Compound & Symmetry & System & Method & Remark & Result \\
\hline
In$_{2}$Te$_{3}$ & - & Al$_{\mathrm{In}}$ center (site 1 of 2) in a sheet, site fraction 1/14 & DFT (PBEsol) & - & ionization energy 4.6 eV \\
Au$_{6}$La & No. 15 & La$_{\mathrm{Au}}^{×}$ center (site 2 of 3), 28-site supercell, μ_Au at the Au-rich limit & MACE-MPA-0 (machine-learned potential) & - & formation energy 2.1 eV \\
Ga$_{3}$RhSc$_{4}$ & No. 123 & - & HSEsol & - & calculated band gap 0.0 eV \\
LuO$_{4}$Ta & No. 12 & - & MS1 & doubtful: it includes the strain energy of another functional's geometry & formation energy -3.3 eV per atom \\
CdNa$_{2}$SSe$_{3}$Si & No. 8 & - & r2SCAN+D3(BJ) & doubtful: it includes the strain energy of another functional's geometry & energy of mixing from Na2CdSiSe4 and Na2CdSiS4 in the I-42m structure 1.997 meV/atom \\
BrO$_{2}$SrTl(010) surface & No. 11 & 8.7-Å-thick slab & r2SCAN meta-GGA & - & surface energy 0.4 J/m² \\
MAX-phase CGaTa$_{2}$ & - & - & optB86b-vdW & - & density of states within about 0.4 eV of the Fermi level 0.362 states/eV per atom \\
HfS$_{2}$SnTe$_{2}$ & No. 164 & - & r2SCAN+D3(BJ) & - & lattice constant a 3.797 Å; lattice constant c 12.66 Å \\